According to r²SCAN+U, V2Si2O7 (space group Fd-3m) has a conduction-band density-of-states effective mass of 4.4 m0, a N_C (300 K) of 2.3e+20 per cm³, an energy offset of the next same-spin conduction band of 0.00 eV, an exchange splitting between the conduction band minima of the two spin channels of 1.09 eV, a hole effective mass m_h* of 3.1 m0 and a m*_DOS,h of 6.1 m0.
According to r2SCAN, LiPb2InO6 (space group R3) has a conduction-band density-of-states effective mass of 0.26 m0, a N_C (300 K) of 3.4e+18 per cm³, a spacing of the two lowest CBs of 3.49 eV, a hole effective mass m_h* of 4.3 m0, a m*_DOS,h of 14 m0 and a valence band effective density of states N_v at 300 K of 1.3e+21 per cm³.
According to r2SCAN, Na2ScNpS4 (space group P2/m) has a conduction-band density-of-states effective mass of 0.54 m0, a N_C (300 K) of 9.9e+18 per cm³, an energy offset of the next same-spin conduction band of 0.09 eV, an exchange splitting between the conduction band minima of the two spin channels of 0.22 eV, a hole effective mass m_h* of 0.75 m0 and a m*_DOS,h of 2.3 m0.
According to r2SCAN, BeZnSi2P4 (space group I-4) has a conduction-band density-of-states effective mass of 1.2 m0, a N_C (300 K) of 3.2e+19 per cm³, a spacing of the two lowest CBs of 0.00 eV, a hole effective mass m_h* of 0.46 m0, a m*_DOS,h of 1.4 m0 and a valence band effective density of states N_v at 300 K of 4.3e+19 per cm³.
According to r2SCAN, LiBaGdS3 (space group C2/m) has a conduction-band density-of-states effective mass of 0.50 m0, a N_C (300 K) of 8.9e+18 per cm³, an energy offset of the next same-spin conduction band of 0.75 eV, a hole effective mass m_h* of 2.0 m0, a m*_DOS,h of 2.5 m0 and a valence band effective density of states N_v at 300 K of 1e+20 per cm³.
According to r2SCAN, CaNb2O6 (space group C2/m) has a conduction-band density-of-states effective mass of 1.9 m0, a N_C (300 K) of 6.4e+19 per cm³, a spacing of the two lowest CBs of 0.40 eV, a hole effective mass m_h* of 1.8 m0, a m*_DOS,h of 3.5 m0 and a valence band effective density of states N_v at 300 K of 1.6e+20 per cm³.
At the r2SCAN level, CsRbSeF6 (space group P3m1) shows a conduction-band density-of-states effective mass of 2.5 m0, a N_C (300 K) of 9.8e+19 per cm³, a spacing of the two lowest CBs of 0.56 eV, a hole effective mass m_h* of 6.8 m0, a m*_DOS,h of 17 m0 and a valence band effective density of states N_v at 300 K of 1.7e+21 per cm³.
According to r2SCAN, Rb4PaF10 (space group C2/m) has a conduction-band density-of-states effective mass of 11 m0, a N_C (300 K) of 8.7e+20 per cm³, an energy offset of the next same-spin conduction band of 2.90 eV, an exchange splitting between the conduction band minima of the two spin channels of 2.99 eV, a hole effective mass m_h* of 19 m0 and a m*_DOS,h of 16 m0.
At the r²SCAN+U level, SrFe(CO3)2 (space group P-1) shows a conduction-band density-of-states effective mass of 3.3 m0, a N_C (300 K) of 1.5e+20 per cm³, an energy offset of the next same-spin conduction band of 0.22 eV, a m*_DOS,h of 26 m0, a valence band effective density of states N_v at 300 K of 3.3e+21 per cm³ and a valence-band separation E_v1 − E_v2 within the VBM spin channel of 1.17 eV.
At the r2SCAN level, InGaHfF6 (space group C2) shows a conduction-band density-of-states effective mass of 4.1 m0, a N_C (300 K) of 2.1e+20 per cm³, a spacing of the two lowest CBs of 0.02 eV, a hole effective mass m_h* of 2.0 m0, a m*_DOS,h of 2.1 m0 and a valence band effective density of states N_v at 300 K of 7.9e+19 per cm³.
According to r²SCAN+rVV10, K4Ce3PuS8 (space group R-3m) has a conduction-band density-of-states effective mass of 8.0 m0, a N_C (300 K) of 5.7e+20 per cm³, an energy offset of the next same-spin conduction band of 0.02 eV, an exchange splitting between the conduction band minima of the two spin channels of 0.57 eV, a m*_DOS,h of 17 m0 and a valence band effective density of states N_v at 300 K of 1.7e+21 per cm³.
At the r²SCAN+U level, CoAlTeO6 (space group C2/c) shows a conduction-band density-of-states effective mass of 10 m0, a N_C (300 K) of 8.2e+20 per cm³, an energy offset of the next same-spin conduction band of 0.34 eV, a hole effective mass m_h* of 3.7 m0, a m*_DOS,h of 5.1 m0 and a valence band effective density of states N_v at 300 K of 2.9e+20 per cm³.
At the r²SCAN+U+rVV10 level, TiOF (space group Pmmn) shows a conduction-band density-of-states effective mass of 3.6 m0, a N_C (300 K) of 1.7e+20 per cm³, an energy offset of the next same-spin conduction band of 0.66 eV, a hole effective mass m_h* of 10 m0, a m*_DOS,h of 18 m0 and a valence band effective density of states N_v at 300 K of 2e+21 per cm³.
According to r2SCAN, InTiNbO6 (space group P-31c) has a conduction-band density-of-states effective mass of 1.6 m0, a N_C (300 K) of 5e+19 per cm³, a spacing of the two lowest CBs of 0.38 eV, a hole effective mass m_h* of 2.2 m0, a m*_DOS,h of 8.6 m0 and a valence band effective density of states N_v at 300 K of 6.3e+20 per cm³.
According to r²SCAN+rVV10, C14H16CuN2O6 (space group P21/c) has a conduction-band density-of-states effective mass of 19 m0, a N_C (300 K) of 2.1e+21 per cm³, an energy offset of the next same-spin conduction band of 1.02 eV, a m*_DOS,h of 20 m0, a valence band effective density of states N_v at 300 K of 2.2e+21 per cm³ and a valence-band separation E_v1 − E_v2 within the VBM spin channel of 0.18 eV.
According to r²SCAN+rVV10, C14H14Cu2I2N4 (space group C2/c) has a conduction-band density-of-states effective mass of 10 m0, a N_C (300 K) of 8e+20 per cm³, a spacing of the two lowest CBs of 0.00 eV, a m*_DOS,h of 22 m0, a valence band effective density of states N_v at 300 K of 2.5e+21 per cm³ and a splitting of the top two valence bands of 0.00 eV.
According to r2SCAN, Li3Ag3ZnF8 (space group R-3m) has a conduction-band density-of-states effective mass of 0.71 m0, a N_C (300 K) of 1.5e+19 per cm³, a spacing of the two lowest CBs of 3.40 eV, a hole effective mass m_h* of 6.1 m0, a m*_DOS,h of 14 m0 and a valence band effective density of states N_v at 300 K of 1.4e+21 per cm³.
According to r²SCAN+rVV10, LiInI4 (space group P21/c) has a conduction-band density-of-states effective mass of 2.6 m0, a N_C (300 K) of 1.1e+20 per cm³, a spacing of the two lowest CBs of 0.00 eV, a hole effective mass m_h* of 2.3 m0, a m*_DOS,h of 3.2 m0 and a valence band effective density of states N_v at 300 K of 1.4e+20 per cm³.
According to r²SCAN+rVV10, C15H10BF2NO (space group P-1) has a conduction-band density-of-states effective mass of 7.7 m0, a N_C (300 K) of 5.4e+20 per cm³, a spacing of the two lowest CBs of 0.21 eV, a hole effective mass m_h* of 7.0 m0, a m*_DOS,h of 8.2 m0 and a valence band effective density of states N_v at 300 K of 5.9e+20 per cm³.
According to r²SCAN+rVV10, RaAt2 (space group Fm-3m) has a conduction-band density-of-states effective mass of 0.22 m0, a N_C (300 K) of 2.6e+18 per cm³, a spacing of the two lowest CBs of 1.13 eV, a hole effective mass m_h* of 0.68 m0, a m*_DOS,h of 2.4 m0 and a valence band effective density of states N_v at 300 K of 9.6e+19 per cm³.
According to r2SCAN, BaSm2ZnO5 (space group Pnma) has a conduction-band density-of-states effective mass of 1.2 m0, a N_C (300 K) of 3.2e+19 per cm³, a spacing of the two lowest CBs of 0.00 eV, a hole effective mass m_h* of 1.0 m0, a m*_DOS,h of 1.7 m0 and a valence band effective density of states N_v at 300 K of 5.6e+19 per cm³.
At the r2SCAN level, EuHo2S4 (space group Pnma) shows a conduction-band density-of-states effective mass of 0.75 m0, a N_C (300 K) of 1.6e+19 per cm³, an energy offset of the next same-spin conduction band of 0.25 eV, a m*_DOS,h of 41 m0, a valence band effective density of states N_v at 300 K of 6.5e+21 per cm³ and a valence-band separation E_v1 − E_v2 within the VBM spin channel of 0.00 eV.
According to r2SCAN, NaHg2AcF8 (space group P2/m) has a conduction-band density-of-states effective mass of 0.55 m0, a N_C (300 K) of 1e+19 per cm³, a spacing of the two lowest CBs of 1.63 eV, a hole effective mass m_h* of 12 m0, a m*_DOS,h of 13 m0 and a valence band effective density of states N_v at 300 K of 1.1e+21 per cm³.
At the r2SCAN level, ZnCO3 (space group Pnma) shows a conduction-band density-of-states effective mass of 2.5 m0, a N_C (300 K) of 1e+20 per cm³, a spacing of the two lowest CBs of 0.00 eV, a hole effective mass m_h* of 3.9 m0, a m*_DOS,h of 11 m0 and a valence band effective density of states N_v at 300 K of 9.2e+20 per cm³.